We ran PBEsol on rhombohedral C5Si4Sn [R3m] (+1.2% biaxial strain in the (11-20) plane) and found that its hole conductivity effective mass (directional harmonic mean) is 0.594 m_e, its strain-induced change in total energy is 4.808 meV atom⁻¹ and its average in-plane normal stress (+ tensile, − compressive) is 5.632 GPa.
We ran PBEsol on orthorhombic AlGaIn3P5 [Imm2] (+5.4% shear strain between [100] and [010]) and found that its hole conductivity effective mass (directional harmonic mean) is 0.179 m_e, its strain-induced change in total energy is 5.374 meV atom⁻¹ and its stress in shear is 1.373 GPa.
When tetragonal H2LiNa [P4/mmm] is calculated with PBE, the hole conductivity effective mass (directional harmonic mean) is 0.690 m_e.
We ran PBEsol on Ga2Al3P2As3 [R3m] and found that its hole conductivity effective mass (directional harmonic mean) is 0.226 m_e.
We ran PBE+D4 on orthorhombic Cd8SSeTe6 [Pmm2] and found that its hole conductivity effective mass (directional harmonic mean) is 0.217 m_e.
We ran r2SCAN on Mg4Ta2S9 [P-3c1] and found that its hole conductivity effective mass (directional harmonic mean) is 0.614 m_e.
When rhombohedral BiSSbTe2 [R3m] is calculated with PBE+D3(BJ), the hole conductivity effective mass (directional harmonic mean) is 0.168 m_e.
We ran PBEsol on tetragonal NaO6ScZr2 [P4/mmm] (remark: doubtful) and found that its hole conductivity effective mass (directional harmonic mean) is 1.292 m_e.
When orthorhombic In2O8PV [Amm2] (+1.2% biaxial strain in the (001) plane) is calculated with rev-vdW-DF2 (remark: doubtful), the hole conductivity effective mass (directional harmonic mean) is 1.654 m_e.
We ran LDA (VWN) on antifluorite potassium oxide [Fm-3m] (remark: doubtful) and found that its hole conductivity effective mass (directional harmonic mean) is 3.908 m_e.
When rhombohedral BaHf2O6Sr [R3m] (on the lattice of BaSrTi2O6) is calculated with PBEsol, the hole conductivity effective mass (directional harmonic mean) is 0.548 m_e.
We ran r2SCAN on tetragonal AlBIn2N4 [I-4] (remark: doubtful) and found that its hole conductivity effective mass (directional harmonic mean) is 1.091 m_e.
When monoclinic Ga2O7PSc [Cm] (+1.5% uniaxial strain along [010], other dimensions held) is calculated with LDA (remark: doubtful), the hole conductivity effective mass (directional harmonic mean) is 4.342 m_e.
When rhombohedral CGa2S [R3m] (+2% uniaxial strain along [0001]) is calculated with PBE, the hole conductivity effective mass (directional harmonic mean) is 0.295 m_e, the strain-induced change in total energy is 1.571 meV atom⁻¹ and the axial stress under uniaxial loading (tensile positive) is 1.423 GPa.
We ran r2SCAN+rVV10 on BaSnS2 [P21/c] (+1% uniaxial strain along [010]) and found that its hole conductivity effective mass (directional harmonic mean) is 0.487 m_e, its strain-induced change in total energy is 0.421 meV atom⁻¹ and its axial stress under uniaxial loading (tensile positive) is 0.459 GPa.
We ran PBE on RbBr [Fm-3m] (on the lattice of RbI) and found that its hole conductivity effective mass (directional harmonic mean) is 2.102 m_e.
When Pb2ZrSnO6 [Fm-3m] is calculated with WC (remark: doubtful), the hole conductivity effective mass (directional harmonic mean) is 1.545 m_e.
We ran PBE on an isolated sheet of HfS4Zr and found that its hole conductivity effective mass (directional harmonic mean) is 0.262 m_e.
We ran LDA on orthorhombic Al4As2PSb [Pmm2] and found that its hole conductivity effective mass (directional harmonic mean) is 0.350 m_e.
We ran PBE+D3(BJ) on monoclinic Mo2S4Se2W [Cm] and found that its hole conductivity effective mass (directional harmonic mean) is 0.736 m_e.
When Al4Sb3As [P-43m] is calculated with PBE+SOC, the hole conductivity effective mass (directional harmonic mean) is 0.150 m_e.
We ran PBEsol on tetragonal AlN2Sc [P4/mmm] (+4.5% shear strain between [100] and [001]) and found that its hole conductivity effective mass (directional harmonic mean) is 0.301 m_e, its strain-induced change in total energy is 12.67 meV atom⁻¹ and its stress in shear is 9.094 GPa.
We ran PBE on monoclinic zirconia [P21/c] (+2% biaxial strain in the (001) plane) (remark: doubtful) and found that its hole conductivity effective mass (directional harmonic mean) is 2.381 m_e.
Experimentally, unstrained SrO (cubic, Fm-3m) has a Young's modulus of 143 GPa (polycrystal, 293 K, isotropic average from single-crystal data). Experimentally, unstrained SrO (rock salt, Fm-3m) has a shear modulus of 59.1 GPa (single crystal, 298 K, Hill average from single-crystal constants, ultrasonic pulse). When SrO [Fm-3m] (on the lattice of BaO) is calculated with PBE, the hole conductivity effective mass (directional harmonic mean) is 0.879 m_e, the isotropic shear modulus μ (Hill approximation) is 21.30 GPa, the VRH-averaged elastic modulus E is 49.89 GPa, the second-order elastic constant C11 is 32.07 GPa and the second-order elastic constant C12 is 21.88 GPa.
When hexagonal Hf2N2S [P63/mmc] is calculated with r2SCAN+rVV10, the hole conductivity effective mass (directional harmonic mean) is 0.448 m_e.
When Cd6S4TeSe [R3] is calculated with PBE+D3, the hole conductivity effective mass (directional harmonic mean) is 0.296 m_e.
When trigonal Ge2Sc2Te5 [P-3m1] (+0.5% biaxial strain in the (11-20) plane) is calculated with rev-vdW-DF2 (remark: doubtful), the hole conductivity effective mass (directional harmonic mean) is 1.212 m_e.
We ran r2SCAN+D3(BJ)-ATM+SOC on cubic perovskite AlLaO3 (+3% uniaxial strain along [110], other dimensions held) and found that its hole conductivity effective mass (directional harmonic mean) is 0.948 m_e, its strain-induced change in total energy is 12.08 meV atom⁻¹ and its axial stress under uniaxial loading (tensile positive) is 11.56 GPa.
When trigonal Ge2SbScSe5 [P3m1] is calculated with LDA, the hole conductivity effective mass (directional harmonic mean) is 1.042 m_e.
We ran vdW-DF-cx on monoclinic AgCl4Sb [C2/m] (+3% biaxial strain in the (100) plane) (remark: doubtful) and found that its hole conductivity effective mass (directional harmonic mean) is 2.182 m_e.
Measurements on TlBr (cubic, Pm-3m) find a hole mass of 0.7 m_e (polaron). When rock-salt thallium bromide is calculated with PBEsol, the hole conductivity effective mass (directional harmonic mean) is 0.348 m_e.
We ran PBEsol on GeZr2TiO8 [I-4] and found that its hole conductivity effective mass (directional harmonic mean) is 2.012 m_e.